When a surface Hf atom (bonded to 4 O and 2 F, and to F of the adsorbate; 0.9 Å below the adsorbate-free surface's top heavy atom) beside intact adsorbed MoF6 on fluorinated monoclinic HfO₂(001) with 7.6 × 10¹⁴ bridging F atoms/cm² (coverage 0.95 × 10¹⁴ cm⁻²) is calculated with PBEsol ΔSCF on r²SCAN+rVV10 geometries (remark: its lab check passed, but had no case like this; one of several forms of this termination; the surface is metastable, as it has a lower form; partly dissociated, with a bond stretched by over 18%; its calibration, in a metal, may not carry over; at best metastable, as a reacted form is lower; less sure for a transition metal in a compound), the Hf 4f7/2 core-level binding energy (CLBE, from the surface's pre-adsorption vacuum level, aligned to one measured peak) is 22.42 eV.

When the pyridine-ligated SbCl₃ losing atomic Cl in the gas phase to form SbCl₂(py) (py: pyridine) is calculated with r²SCAN-D4//ωB97X-D3(BJ) (remark: not checked against measurements), the bond strength (BDE, 0 K) is 3.49 eV.

When Si₂Cl₆* → 2 SiCl₃* over Cl-covered, Si-terminated NbSi₂(101̄2) at an Cl density of 7.8 nm⁻² (periodic surface cell of 1.53 square nanometres) is calculated with RPBE//rev-vdW-DF2 (remark: the surface itself rearranges; the layer rearranges into a lower form than its reference; counts from the reactant's rearranged layer; the top may be too high, as its layer is in a higher form than the reactant's; only an estimate, as no saddle converged; the reactant is unbound in this method, so this means little), the ETS − EIS, with the adsorbed reactant as initial state is 5.77 eV.

When B on In's site in wurtzite InN (P63mc) (charge +1, 1 unpaired electron, B relaxed off the site, no free-carrier scattering, 1e20 defects/cm³) is calculated with HSE06 (partly with r²SCAN force constants) + T-matrix and Boltzmann transport (remark: the same calculation in r2SCAN missed its lab check on dopants that give free carriers; the defect's scattering is probably a little low; leaves out scattering by the defect's spin or reorientation; from a small supercell, whose images affect the defect strongly), the avg. phonon-defect scattering rate (ΔIFC only, f = 0.5 THz) is 0.030 ns⁻¹, the avg. phonon-defect scattering rate (ΔIFC only, f = 1 THz) is 0.49 ns⁻¹, the avg. phonon-defect scattering rate (ΔIFC only, f = 1.5 THz) is 3.0 ns⁻¹, the avg. phonon-defect scattering rate (ΔIFC only, f = 2 THz) is 14 ns⁻¹, the avg. phonon-defect scattering rate (ΔIFC only, f = 3 THz) is 67 ns⁻¹ and the avg. phonon-defect scattering rate (ΔIFC only, f = 4 THz) is 72 ns⁻¹.

We ran r2SCAN on an O vacancy near an interface of the Hf₀.₅Zr₀.₅O₂/SiO₂/Si(001) stack (4.6 Å into the amorphous Hf0.5Zr0.5O2 from interface 2, the first interface of SiO2 with Hf0.5Zr0.5O2, at a site bonded to 2 Hf + 1 Zr) (remark: one site in one model; a nearby site is lower; a lower state of another sort isn't counted; not converged with the cell's size; a lower structure may be missing; the same calculation in HSE06 missed its lab check) and found that its disproportionation energy U_eff for 2 D^q → D^(q+1) + D^(q−1), q = +1 is 0.01 eV.

We ran r²SCAN+rVV10 on a surface O atom (bonded to H and 2 Al, and to Al of the adsorbate; 0.1 Å above the adsorbate-free surface's top heavy atom) beside the adsorbed product of the step (O)2AlMe* + H2O → (O)2Al(OH)* + CH4 (earlier: AlMe3 monomer binds at O-H and loses Me as CH4, then the grafted group loses Me as CH4 to another O-H) on hydroxylated α-Al2O3(0001), with 15.3 bridging OH per nm² (coverage 0.73 per nm²) (remark: the product may have lower forms) and found that its O–H bond length is 0.97 Å, its smallest bond length d(O–Al) is 1.90 Å, its maximum O–Al bond length is 2.12 Å and its d(O–Al_ads) is 1.86 Å.

We ran r²SCAN+rVV10 on the reaction Zn(C2H5)2(g) → ZnC2H5* + C2H5* (dissociative adsorption; ZnC2H5 goes to the Al adatom and C2H5 to the Al rest atom) at an adatom and the nearest rest atom (bare Al and bare Al) on clean AlN(0001)-2×2 with Al adatoms (1.00 nm² cell) and found that its ZPE contribution to the adsorption energy of the intact reactant is -0.05 eV and its zero-point correction to the reaction energy from the separated reactants to the product is -0.02 eV.

When interstitial Ag in zinc-blende ZnSe (F-43m) is calculated with DD-RSH-CAM + a hydrogenic model with r²SCAN's band mass (remark: a lower state may be missing; less sure for a partly filled d or f shell; this method missed its lab check), the (+/0) charge transition level above the VBM is 3.06 eV and the donor ionization energy (+/0) is 0.02 eV.

We ran r2SCAN on a Ga atom (bonded to 5 O; 3.98 Å from the defect) at an O vacancy (charge +2; the missing O was bonded to 1 In and 2 Ga; nearest metals Ga at 1.9 Å, Ga at 2.3 Å, In at 2.5 Å, In at 3.0 Å and Ga at 3.2 Å) in amorphous In-Ga-Zn oxide (In:Ga:Zn = 2:3:1) (remark: such values missed their lab check; a learned potential made the glass) and found that its C_Q(⁷¹Ga) is 17.0 MHz and its quadrupolar asymmetry parameter ηQ is 0.59.

We ran r²SCAN ΔSCF on an O atom (neighbours In at 2.08 Å (which has 6 O), In at 2.17 Å (6 O), In at 2.28 Å (5 O), In at 2.29 Å (6 O)) in amorphous oxide of In and Zn in the atomic ratio 5:1 (quenched, defect-free, sample ID 7) (remark: not checked against measurements; a learned potential made the glass) and found that its ΔEB(O 1s) with respect to the pristine-film O average is 0.12 eV.

We ran harmonic transition-state theory on RPBE//rev-vdW-DF2 on MoF₆(a) → MoF₅(a) + F(a) on Si-terminated t-MoSi₂(112) predosed to a coverage of 7.3 H atoms/nm² (periodic surface cell of 1.24 square nanometres) (remark: the surface itself rearranges; the layer rearranges into a higher form than its reference, and a lower one may exist; any barrier to entering the layer is left out; the saddle is mainly another motion than the bond's breaking; may be too fast, as any rise to the separated fragments isn't counted) and found that its common logarithm of the reaction probability per surface collision from the gas phase at 300 °C, layer blocking not included is 0.0.

When a surface Zn atom (bonded to H, 2 F and 2 O; 0.9 Å below the adsorbate-free surface's top heavy atom) beside reacted B2H6 (rearranged) on fluorinated wurtzite ZnO(10-10), with 11.9 F per nm² (coverage 0.75 per nm²) is calculated with HSE06 ΔSCF on r²SCAN+rVV10 geometries (remark: its lab check passed, but had no case like this; the surface is metastable, as it has a lower form; its calibration, in a metal, may not carry over; other products may be lower), the Zn 2p3/2 core-level binding energy (CLBE, from the surface's pre-adsorption vacuum level, aligned to one measured peak) is 1028.78 eV.